DFT results

Calculations on a film of Ru3V on amorphous ZrO2 with r²SCAN (remark: a learned potential made the glass) yield a metal work function after separation from the dielectric of 4.181 eV and an unrelaxed work of separation of 2.476 J m⁻².
With r²SCAN, we obtain for a film of Pb3In on amorphous Al2O3 (remark: a learned potential made the glass) a metal work function after separation from the dielectric of 3.842 eV and an unrelaxed work of separation of 0.310 J m⁻².